## LaBi₃O₆ in C2/c
r2SCAN+rVV10 results
density: 7.96 g/cm³
energy above competing phases: 27 meV/atom
cohesive energy: 4.85 eV/atom

## Cu₃As₂ in Cmcm
r2SCAN+rVV10 results
density: 7.39 g/cm³
energy above competing phases: 79 meV/atom
cohesive energy: 3.62 eV/atom
states at Fermi level: 0.40 per eV per atom

## Pt₃RhO₅ in P4₂/m
DFT-r2SCAN results
density: 11.38 g/cm³
cohesive energy: 4.63 eV/atom
states at Fermi level: 0.335 per eV per atom

## ZnAuF₃ in P2₁/c
DFT-r2SCAN results
density: 8.09 g/cm³
energy above competing phases: 47 meV/atom
cohesive energy: 3.34 eV/atom
states at Fermi level: 0.18 per eV per atom